formula  case  method  remark  result
clean c-TaN(100) with a distorted structure  surface Ta atom (bonded to H and 4 N, and to Si of the adsorbate; 0.5 Å below the adsorbate-free surface's top heavy atom; one of 2 alike) beside reacted SiH3 (split into SiH (on N and Ta) and 2 × H (on Ta)), areal coverage of 0.65 per square nanometer  r²SCAN ΔSCF on r²SCAN+rVV10 geometries  its lab check passed, but had no case like this; the thin slab distorts; the surface is metastable, as it has a lower form; the slab is probably too thin, so it may be 0.4 eV off; its calibration, in a metal, may not carry over; other products may be lower  core-level Ta 4f7/2 binding energy (from the Fermi level, calibrated to one measured line) 23.09 eV
clean Ta(110)  surface Ta atom (bonded to 2 H and 10 Ta, and to Si of the adsorbate; 0.1 Å above the adsorbate-free surface's top heavy atom; one of 2 alike) beside reacted trisilylamine (split into H3NSi3 (on Ta) and 6 × H (on Ta)), areal coverage of 0.81 per square nanometer  r²SCAN ΔSCF on r²SCAN+rVV10 geometries  its lab check passed, but had no case like this; other products may be lower  core-level Ta 4f7/2 binding energy (from the Fermi level, calibrated to one measured line) 21.95 eV; core-level Ta 4f7/2 binding-energy shift (relative to the substrate's own line) 0.38 eV; initial-state part of the Ta 4f7/2 shift (relative to the substrate's own line) 0.32 eV; final-state (screening) part of the Ta 4f7/2 shift (relative to the substrate's own line) 0.06 eV